First-principles data

1. Al2InN3 in #36: r2SCAN minimum directional electron effective mass 0.28 mₑ, electron effective mass in the heaviest direction 0.29 mₑ, splitting between the lowest and next conduction bands at the conduction band minimum 2.37 eV, minimum energy separation to the next conduction band for states near the CBM 2.29 eV, energy separation between the CBM and the opposite-spin conduction band edge 0.00 eV, m_h* along the lightest direction 0.87 mₑ
2. NbCoSr2O6 in #225: r²SCAN+U minimum directional electron effective mass 0.62 mₑ, electron effective mass in the heaviest direction 0.62 mₑ, splitting between the lowest and next conduction bands at the conduction band minimum 0.00 eV, minimum energy separation to the next conduction band for states near the CBM 0.00 eV, energy separation between the CBM and the opposite-spin conduction band edge 0.00 eV, m_h* along the lightest direction 3.97 mₑ
3. ScHo3O6 in #148: a calculation of effective masses (r²SCAN on HSE06's structure, without spin-orbit coupling) minimum directional electron effective mass 0.50 mₑ, electron effective mass in the heaviest direction 0.58 mₑ, electron effective mass for density of states calculations 0.53 mₑ, splitting between the lowest and next conduction bands at the conduction band minimum 0.39 eV, minimum energy separation to the next conduction band for states near the CBM 0.32 eV, energy separation between the CBM and the opposite-spin conduction band edge 0.00 eV
4. BaGe4O9 in #150: r2SCAN minimum directional electron effective mass 0.38 mₑ, electron effective mass in the heaviest direction 0.40 mₑ, splitting between the lowest and next conduction bands at the conduction band minimum 1.83 eV, minimum energy separation to the next conduction band for states near the CBM 1.57 eV, energy separation between the CBM and the opposite-spin conduction band edge 0.00 eV, m_h* along the lightest direction 1.72 mₑ
5. Al4CdSb4S in #160: a calculation of effective masses (r²SCAN on HSE06's structure, without spin-orbit coupling) minimum directional electron effective mass 0.15 mₑ, electron effective mass in the heaviest direction 0.24 mₑ, electron effective mass for density of states calculations 0.19 mₑ, splitting between the lowest and next conduction bands at the conduction band minimum 0.87 eV, minimum energy separation to the next conduction band for states near the CBM 0.77 eV, energy separation between the CBM and the opposite-spin conduction band edge 0.00 eV
6. Ta2BaO6 in #55: r2SCAN minimum directional electron effective mass 0.90 mₑ, electron effective mass in the heaviest direction 3.89 mₑ, splitting between the lowest and next conduction bands at the conduction band minimum 0.13 eV, minimum energy separation to the next conduction band for states near the CBM 0.09 eV, energy separation between the CBM and the opposite-spin conduction band edge 0.00 eV, m_h* along the lightest direction 1.05 mₑ
7. SrZnO2 in Pnma: r²SCAN+rVV10 minimum directional electron effective mass 0.31 mₑ, electron effective mass in the heaviest direction 0.39 mₑ, splitting between the lowest and next conduction bands at the conduction band minimum 1.66 eV, minimum energy separation to the next conduction band for states near the CBM 1.26 eV, energy separation between the CBM and the opposite-spin conduction band edge 0.00 eV, m_h* along the lightest direction 0.85 mₑ
8. Er2Ge2O7 in #227: a calculation of effective masses (r²SCAN on HSE06's structure, without spin-orbit coupling) minimum directional electron effective mass 0.35 mₑ, electron effective mass in the heaviest direction 0.35 mₑ, electron effective mass for density of states calculations 0.34 mₑ, splitting between the lowest and next conduction bands at the conduction band minimum 1.54 eV, minimum energy separation to the next conduction band for states near the CBM 1.42 eV, energy separation between the CBM and the opposite-spin conduction band edge 0.00 eV
9. luzonite-type AlGa3As4: r²SCAN+rVV10 minimum directional electron effective mass 0.12 mₑ, electron effective mass in the heaviest direction 0.12 mₑ, splitting between the lowest and next conduction bands at the conduction band minimum 0.38 eV, minimum energy separation to the next conduction band for states near the CBM 0.00 eV, energy separation between the CBM and the opposite-spin conduction band edge 0.00 eV, m_h* along the lightest direction 0.40 mₑ
10. Zn2CaN2 in #164: r2SCAN minimum directional electron effective mass 0.17 mₑ, electron effective mass in the heaviest direction 0.17 mₑ, splitting between the lowest and next conduction bands at the conduction band minimum 2.59 eV, minimum energy separation to the next conduction band for states near the CBM 2.49 eV, energy separation between the CBM and the opposite-spin conduction band edge 0.00 eV, m_h* along the lightest direction 0.57 mₑ